Simulation summary

HSE06 predicts that oxygen on the nitrogen site neighboring carbon on the boron site in c-boron nitride (charge +1, spin 1/2, about C3v symmetry, nucleus: B with 4 N at 1.56 Å, 4.84 Å from the atom with the most spin, mean of 3 alike) (remark: in a test radical the isotropic part was over 25% off the all-electron value) has a boron-11 hyperfine tensor eigenvalue closest to zero of 0.82 MHz, a ¹¹B principal hyperfine component A_2 (intermediate in magnitude) of 0.86 MHz, a largest-magnitude principal value of A(¹¹B) of 1.62 MHz and a core-polarization contribution to the ¹¹B isotropic hyperfine coupling constant of -0.17 MHz.